Calculated properties

BaAg2SnS4 (I222) was studied in DFT (r2SCAN), where its average Ag Bader charge equals 0.37 e, its average Ba Bader charge equals 1.55 e, its average Sn Bader charge equals 1.59 e and its average S Bader charge equals -0.97 e.